Calculated properties

HSE12s gives the (11-20) surface plane of Hf2TaC2N (No. 156) (thickness t = 6.4 Å) a calculated band gap E_g of 0.00 eV.